crystal	space group	system	method	result
ScBiO4(001) slab	P2/c	t_film = 8.0 Å	r2SCAN	ionization potential 7.18 eV
Mn2Ga2Si(0001) slab	P-3m1	t_film = 5.0 Å	r2SCAN	work function 4.50 eV